cubic Mo in Im-3m, free-standing [110] NW (diameter 0.6 nm), 8 atoms per repeat by RPBE on rescaled r2SCAN geometries (remark: functionals differ widely on its moments) -> N(EF) 2.23 states/(eV atom)
methylated amorphous SiO2 (a model of SiOCH), with 2.8 Si-CH3 and 1.4 OH per nm², acetone adsorbed, 1.45 nm² cell by transition-state theory on ωB97M-V//r2SCAN+rVV10 (remark: not checked against measurements; one patch of a glass that a learned potential made; the slab may have a lower form) -> Arrhenius parameter Ea of molecular desorption at 250 °C 0.73 eV, 150 °C rate constant for desorption as the intact molecule, as log10(k/s⁻¹) 8.1, 250 °C rate constant for desorption as the intact molecule, as log10(k/s⁻¹) 9.8, 350 °C rate constant for desorption as the intact molecule, as log10(k/s⁻¹) 10.9, 450 °C rate constant for desorption as the intact molecule, as log10(k/s⁻¹) 11.7
bare RuAl(110) surface, surface Ru atom (bonded to 6 Al and 4 Ru, and to S of the adsorbate; 0.2 Å above the adsorbate-free surface's top heavy atom) beside intact adsorbed thiophene, coverage 1.00 per nm² by RPBE ΔSCF on r2SCAN+rVV10 geometries (remark: its lab check passed, but had no case like this; at best metastable, as a reacted form is lower) -> binding energy offset of the ruthenium 3d5/2 photoemission peak from the substrate's own peak 0.21 eV
Si-I, diffusion of the B(Si)-Va(Si) complex, path: the lowest for long-range travel, charge -1 by PBEsol (remark: a rival form or path lies close; the same calculation in r2SCAN missed its lab check) -> ΔP_min, lowest principal value of the transition-state elastic dipole tensor less the orientational average of the ground-state one (P > 0 for expansion) -20.1 eV, intermediate principal component of the activation elastic dipole, saddle point minus orientation-averaged ground state (positive if it expands the crystal) -6.8 eV, ΔP_max, largest principal elastic dipole of the transition state after subtracting the orientation-averaged ground-state dipole (positive for dilatation of the crystal) 2.4 eV
Pca21-phase ZrO2 doped with 6.25% Y and 6.25% Ga (cation-site basis) and containing 3.12% compensating O vacancies (O-site basis), stress-free, one quasi-random Zr28Y2Ga2O62 cell by PBEsol (remark: linear only in small fields) -> one third of the trace of the static dielectric tensor at fixed strain 32.8, static k value along the long a-axis at fixed strain 22.1, static dielectric constant along b at fixed strain 28.9, static dielectric constant parallel to the polarization axis c at constant strain 47.5
elementary step cyclo[C(C(C)(CH3))CHCC(C)CHCH]* + O* -> cyclo[C(C(C)(CH2))CHCC(C)CHCH]* + OH* on the Ru(10-11) surface by harmonic transition-state theory on optB88-vdW//rev-vdW-DF2 (remark: the same calculation in rev-vdW-DF2 missed its lab check on barriers) -> common logarithm of the rate constant of the forward reaction in s⁻¹ per site, at 200 °C and unit coverages -3.6, common logarithm of the rate constant of the forward reaction in s⁻¹ per site, at 300 °C and unit coverages -0.8, common logarithm of the rate constant of the forward reaction in s⁻¹ per site, at 400 °C and unit coverages 1.2, log10 of the backward rate constant in site⁻¹ s⁻¹ at 300 °C and unit coverages 5.0
interstitial Mo in amorphous SiO2, charge +3, Fermi level at mid-gap, mean over cells' lowest sites by DD-PBE0 on r2SCAN geometries (remark: not checked against measurements; a learned potential made the glass) -> solution energy relative to an isolated Mo atom 1.16 eV
reaction TiCpCl* → Ti(Cp)* + Cl* on Al-terminated γ-TiAl(110) by r2SCAN+rVV10//rev-vdW-DF2 (remark: the same calculation in rev-vdW-DF2 missed its lab check; the energy of spin polarization is rev-vdW-DF2's; the slab's lower magnetic state isn't used) -> ETS − EIS, with the adsorbed reactant as initial state 0.56 eV
interstitial carbon at the commensurate interface between Ti(0001) and silicon-terminated CoSi2(111), most stable site, one solute atom per 0.86 nm², matched at 7:12 surface cells, rotated by 10.9°, Ti strained by -2.2% and -2.2% by r2SCAN (remark: an idealized interface, with no sites tried inside the Ti; the partner has distorted; the host has moments that may be an artifact; the interface was relaxed in a higher electronic state) -> distance between the carbon solute and its closest titanium neighbor 2.10 Å, Voronoi volume of the C solute 9.5 Å³
InGaZnO4 in P2/m, Si on Ga's site next to interstitial F, Ga and Zn ordered in rows, charge +1, spin 1/2, about C1 symmetry, nucleus: O with 1 Ga at 1.82 Å and 1 Zn at 2.00 Å, with the most spin by PBEsol on HSE06 geometries (remark: a lower, rearranged state exists) -> Fermi contact hyperfine coupling a_iso of ¹⁷O -26.7 MHz, axial component of the ¹⁷O hyperfine tensor, (A∥ − A_iso)/2 -79.6 MHz, e²qQ/h for ¹⁷O -7.06 MHz, Voronoi spin population of the atom 0.504 electrons
the transition state in the aqueous cleavage of the Si-Si bond of SiH2(SiH3)-SiH3 (a cluster model of silicon) by water (helped by HF), 3 further explicit waters, etchant at 1 mol/L, direct path with no adduct; at this point: Si-O forms, Si-Si breaks and 4 H transfers by ωB97M-V/SMD//B3LYP-D4 -> Si(central)–Si(leaving) Wiberg index 0.13, q_IAO(central Si) 0.78 e, leaving-silicon IAO charge -0.11 e, WBI(Si–O, forming) 0.64
substitutional W on one Si site 0.4 Å below the Si-terminated NbSi2(10-12) surface by rev-vdW-DF2 (remark: this method missed its lab check on pure metals) -> substitution energy of W for Si relative to bulk W and bulk Si 2.86 eV, E_seg (vs. equivalent site 4.1 Å deep, negative when this site is preferred) 0.45 eV
cubic CaF2, titanium dopant on a calcium site, with the pure elements as reservoirs by r2SCAN with HSE06 band edges (remark: not checked against measurements) -> defect formation energy with EF halfway between the VBM and CBM 1.98 eV, most stable charge state with the Fermi level at midgap 1 e
Zr-doped anatase TiO2 (4 Zr replacing Ti per 8 f.u.), one quasi-random cell, stress-free, space group P21, the ideal anatase cell's axes a ≤ b, single domain at 0 K and fixed strain by r2SCAN+rVV10 with PBEsol's Born charges and ε∞ (remark: this method missed its lab check; functionals disagree on how polar it is; the cell is polar, so this may be a frozen ferroelectric's response) -> mean static relative permittivity 39.6, a-axis static dielectric constant 47.4, static relative permittivity along the b axis 47.4, static dielectric tensor component εcc 24.0
TiSi2 in Fddd, free-standing 1 nm diameter [001] nanowire, with a the shortest axis and c the longest, 48 atoms per repeat, as Ti16Si32 by PBEsol on rescaled r2SCAN geometries (remark: partly reconstructed from the ideal cut; functionals differ widely on its moments) -> maximum magnetic moment per atomic site 0.20 μB, min. on-site moment μ_min (negative if antiparallel to μ_max) 0.00 μB, net total of the atom-resolved magnetic moments (48-atom cell) 1.05 μB
gaseous Zr(NMe2)3(SMe) by PBE0-D3(BJ) -> d_min(Zr-N), central atom to ligand 2.022 Å, longest zirconium-nitrogen distance from centre to ligand 2.033 Å, coordination bond length Zr-S, central atom to ligand 2.493 Å, partial charge on the central Zr from IAO population analysis 1.28 e, Bader charge of the central Zr atom 2.31 e